| formula | case | theory | remark | result |
|---|---|---|---|---|
| bare Ge(100), with buckled dimers (p(2×2)) | Cl atom (in Cl3Hf; bonded to Hf; Cl-Hf 2.29 Å) of the adsorbed product of the step HfCl4 → HfCl3* + Cl*, coverage 0.78 per nm² | r2SCAN ΔSCF on r2SCAN+rVV10 geometries | its lab check passed, but had no case like this; the product may have lower forms; less sure, as electrons probably drifted into a level that the hole pulls down | core-level Cl 2p3/2 binding energy (from the vacuum level of the adsorbate-free surface, calibrated to one measured line) 203.98 eV |
| clean (100)-oriented TiN surface | reaction Ru(dmbd)(CO)3 → Ru(dmbd)(CO)2* + CO* (Ru(dmbd)(CO)3 = tricarbonyl(2,3-dimethylbutadiene)ruthenium) at a full inhibitor layer of ethanol (bound by EtOH → C2H5O* + ½ H2; 6.7 per nm²), supercell area 1.78 nm², p_gas = 10 Pa | transition-state theory on rev-vdW-DF2//r2SCAN+rVV10 | not checked against measurements; an unconfirmed saddle; the product can fall back, so it assumes a further step that takes 1 s; with estimated vibrations | log10 of the net rate per site in s⁻¹, ignoring competing reactions (150 °C) -29.5; log10 of the net rate per site in s⁻¹, ignoring competing reactions (250 °C) -27.0; log10 of the net rate per site in s⁻¹, ignoring competing reactions (350 °C) -25.3 |